Computed values

LDA predicts that the (010) surface of SrBiO2Br in P21/m (4.2 Å film) (remark: doubtful: it includes the strain energy of another functional's geometry) has a surface energy of 0.53 J m-2.

vdW-DF3-opt1 gives the (100) surface of Sc2Se in Pnma (7.2 Å film) (remark: doubtful: it includes the strain energy of another functional's geometry) a surface energy of 1.09 J m-2.

LDA gives the (112̄0) facet of rhombohedral Mg₄Ag₃Sn in #166 (t_film = 4.7 Å) (remark: doubtful: it includes the strain energy of another functional's geometry) a surface energy of 0.96 J m-2.

PET-MAD-S 1.6 (machine-learned potential) gives the (112̄0) facet of rhombohedral MgZn₃Se₃Te in #160 (t_film = 8.2 Å) a surface energy of 0.40 J m-2.

HSEsol gives the (100) facet of tetragonal YScGa in #129 (t_film = 12.7 Å) (remark: doubtful: it includes the strain energy of another functional's geometry) a surface energy of 1.35 J m-2.

r²SCAN predicts that the (112̄0) facet of hexagonal Ti₄InSnC₂ in #187 (t_film = 6.2 Å) has a surface energy of 2.23 J m-2.

HSE03 gives the (110) surface of CaZrIr2 in P4/mmm (11.4 Å film) (remark: doubtful: it includes the strain energy of another functional's geometry) a surface energy of 1.72 J m-2.

rev-vdW-DF2 gives the (10-11) surface of TiRh3 in P63/mmc (9.5 Å film) (remark: doubtful: it includes the strain energy of another functional's geometry) a surface energy of 2.74 J m-2.

GGA-PBEsol predicts that the (110) facet of tetragonal Hf₃MoRu₂ in #123 (t_film = 6.8 Å) has a surface energy of 2.58 J m-2.

PET-MAD-S 1.6 (machine-learned potential) predicts that the (010) surface of Hf3TaNb2C6 in C2/m (4.8 Å film) has a surface energy of 3.77 J m-2.

r2SCAN+D4 gives the (110) surface of NaBi3O4Br2 in Amm2 (3.9 Å film) (remark: doubtful: it includes the strain energy of another functional's geometry) a surface energy of 0.56 J m-2.

GGA-PBEsol predicts that the (100) surface of B3N2As in I-4m2 (5.7 Å film) has a surface energy of 0.73 J m-2.

PET-OMAD-S+D3(BJ) (machine-learned potential) gives the (112̄0) facet of rhombohedral InAl₃Sb₄ in #160 (t_film = 11.1 Å) a surface energy of 0.79 J m-2.

GGA-PBEsol gives the (101) surface of ZrMnGe2 in P4/nmm (10.4 Å film) a surface energy of 1.93 J m-2.

HSE gives the (11-20) surface of Ta2MoN3 in P-6m2 (7.3 Å film) (remark: doubtful: it includes the strain energy of another functional's geometry) a surface energy of 2.76 J m-2.

LDA predicts that the (101) facet of tetragonal MgSc₄Al₅ in #123 (t_film = 12.5 Å) (remark: doubtful: it includes the strain energy of another functional's geometry) has a surface energy of 1.59 J m-2.

r²SCAN gives the (101̄0) facet of hexagonal IrNi₅ in #189 (t_film = 3.8 Å) (remark: doubtful: it includes the strain energy of another functional's geometry) a surface energy of 2.25 J m-2.

HISS predicts that the (100) facet of tetragonal V₅Al₃ in #139 (t_film = 7.3 Å) (remark: doubtful: it includes the strain energy of another functional's geometry) has a surface energy of 2.29 J m-2.

EAM (force field) gives the (0001) surface of Co3Ni3Cu in P63/m (10.0 Å film) a surface energy of 1.79 J m-2.

r²SCAN gives the (110) facet of tetragonal Sc₃Pd₂Cu in #123 (t_film = 6.9 Å) a surface energy of 1.35 J m-2.

rigid-ion Morse (force field) gives the (100) surface of Sr2ZrTiO6 in I4/m (5.6 Å film) a surface energy of 1.52 J m-2.

rMS-RPBEl gives the (0001) facet of hexagonal Ca₃Mg₄ in #176 (t_film = 13.6 Å) (remark: doubtful: it includes the strain energy of another functional's geometry) a surface energy of 0.49 J m-2.

MACE-MPA-0 (machine-learned potential) gives the (311) surface of fluorite-type PtAl2 in Fm-3m (3.6 Å film) a surface energy of 1.51 J m-2.

r²SCAN predicts that the (101) facet of tetragonal Ba₂Sr₄Bi₃O₂ in #139 (t_film = 9.9 Å) (remark: doubtful: it includes the strain energy of another functional's geometry) has a surface energy of 0.56 J m-2.

PET-OMAD-S (machine-learned potential) predicts that the (010) facet of monoclinic Pb₂SeTe in #12 (t_film = 17.8 Å) has a surface energy of 0.35 J m-2.

HSE12+SOC predicts that the (100) facet of tetragonal CaAu₂Si₂ in #139 (t_film = 10.8 Å) (remark: doubtful: it includes the strain energy of another functional's geometry) has a surface energy of 1.03 J m-2.

r2SCAN+rVV10 predicts that the (110) surface of Tl4ZrTe4 in C2/m (16.2 Å film) (remark: doubtful: it includes the strain energy of another functional's geometry) has a surface energy of 0.42 J m-2.

HSE predicts that the (100) facet of orthorhombic Au₂InSn in #59 (t_film = 4.2 Å) (remark: doubtful: it includes the strain energy of another functional's geometry) has a surface energy of 0.62 J m-2.

GGA-PBEsol predicts that the (100) facet of orthorhombic SrInP in #62 (t_film = 3.7 Å) has a surface energy of 0.64 J m-2.

AM05 predicts that the (11-20) surface of ZrPd2O6 in P-31m (10.2 Å film) (remark: doubtful: it includes the strain energy of another functional's geometry) has a surface energy of 1.59 J m-2.

HISS gives the (100) facet of orthorhombic SrS₃ (strontium trisulfide) in #41 (t_film = 6.7 Å) (remark: doubtful: it includes the strain energy of another functional's geometry) a surface energy of 0.28 J m-2.

HSE predicts that the (100) surface of KCuFCl2 in I4/mcm (3.5 Å film) (remark: doubtful: it includes the strain energy of another functional's geometry) has a surface energy of 0.13 J m-2.